[r²SCAN] BeSiN2 (space group R-3m): shear modulus G = 185 GPa, E = 458 GPa
[r2SCAN+rVV10] AsClTe (space group F-43m): shear modulus G = 12 GPa, E = 31 GPa